| crystal | symmetry | system | functional | largest host-atom relaxation distance [Å] |
|---|---|---|---|---|
| Cs2AuMnBr6 | I4/mmm | neutral Cs interstitial, 30-atom cell | r2SCAN | 0.693 |